First-principles data

| Formula | Symmetry | System | Theory | Result |
|---|---|---|---|---|
| NbVW | P-3m1 | +1.8% shear strain between [0001] and [1-100] | HSE06 hybrid DFT | calculated energy gap 0.00 eV |
| Cu$_{2}$ZnPbS$_{4}$ | I$\bar{4}$2m | - | DFT (PBEsol) | atomic volume 20.2 Å³ per atom |